Simulation summary

According to DFT (r2SCAN), Mn3SnB (Pm-3m) has a bulk modulus B_0 of 75 GPa.
According to DFT (r2SCAN), SrCrSnAs2 (Pbcm) has a crystallographic density D_x of 5.69 g/cc, an E_hull (compound itself excluded from the hull) of 179 meV atom⁻¹, a cohesion energy of 3.37 eV per atom and an electronic density of states at the Fermi level N(E_F) of 0.39 per eV per atom.
According to DD-RSH-CAM with spin-orbit coupling, ZnSiN2 (I-42d) has a theoretical E_gap of 5.3 eV.
At the DFT (r2SCAN) level, Sr3Cd2Pb2 (Immm) shows an exothermicity of the N2 uptake reaction of 2.34 eV per molecule and a N2 mass uptake (step 1) of 0.6 %.
At the DFT (r2SCAN) level, Zn2SiO4 (zinc orthosilicate) (Imma) shows a shear elastic modulus of 35 GPa and a Young's modulus E of 93 GPa.
At the r2SCAN+U level, Cr2TiO6 (P42/mnm) shows a crystallographic density D_x of 4.66 g/cc and an electronic density of states at the Fermi level N(E_F) of 0.191 per eV per atom.
At the r2SCAN+rVV10 level, ordered Cr2Se1.5S1.5 (Cmc21) shows a crystallographic density D_x of 4.87 g/cc, an E_hull (compound itself excluded from the hull) of 31 meV atom⁻¹ and a cohesion energy of 4.15 eV per atom.
At the r2SCAN+U level, VMoSiO5 (C2/c) shows a maximum local moment m_max of 1.73 μ_B, a μ_0M_s of 0.00 T and a FM stabilisation energy against the most favourable competing order of -170 meV per magnetic atom.
According to DFT (r2SCAN), the (113) surface of Cr5Si3 (F222) has a surface energy of 1.8 J/m^2.
At the DFT (r2SCAN) level, Co3WN5 (P3m1) shows a heat of formation of 0.0 eV per atom.
According to DFT (r2SCAN), MnCo2Al3 (P-3m1) has an atomic volume of 12 A^3/atom.
According to DFT (r2SCAN), CoB (cobalt monoboride) (I41/amd) has a shear elastic modulus of 162 GPa and a Young's modulus E of 414 GPa.
At the DFT (r2SCAN) level, LaHfO (Pmma) shows a heat of formation of -2.0 eV per atom.
According to r2SCAN+U, GeMoO4 (I41md) has a stabilization energy of the best altermagnetic state over the best non-altermagnetic state of -61.0 meV per magnetic atom.
At the G0W0 with the Wannier-Mott model (from r2SCAN) level, LiAlTe2 (lithium aluminum ditelluride) (I-42d) shows an energy of the lowest-lying direct excitonic state at the G₀W₀+BSE level of 3.70 eV.
At the DFT (r2SCAN) level, Rb2CuVO4 (C2/c) shows a crystallographic density D_x of 3.65 g/cc, an E_hull (compound itself excluded from the hull) of 83 meV atom⁻¹ and a cohesion energy of 4.69 eV per atom.
At the r2SCANh level, NaAgF4 (I4/mcm) (species: F2, floor: F2 1.2) shows a reaction energy for F2 evolution of 2.49 eV per molecule and a first-step weight loss due to F2 release of 9.2 %.
At the DFT (r2SCAN) level, Mn3Ni14Be8Si3 (P4/nmm) shows a bulk modulus B_0 of 191 GPa.
According to r2SCAN+rVV10, TlFeTe2 (I-4m2) has a shear elastic modulus of 11 GPa and a Young's modulus E of 31 GPa.
At the DFT (r2SCAN) level, Zr3CoZn (P4mm) shows an atomic volume of 19 A^3/atom.
According to DFT (r2SCAN), CaRuSb2Te6 (P2/m) has a heat of formation of -0.4 eV per atom.
At the DFT (r2SCAN) level, MnTiN2 (P2/c) shows a shear elastic modulus of 98.6 GPa and a Young's modulus E of 253 GPa.
According to r2SCAN+rVV10, CuInSn2SiN4 (P21/c) has a crystallographic density D_x of 6.07 g/cc, an E_hull (compound itself excluded from the hull) of 135 meV atom⁻¹ and a cohesion energy of 4.45 eV per atom.
At the r2SCAN+rVV10 level, NiAs2S4 (P21/m) shows an atomic volume of 21 A^3/atom.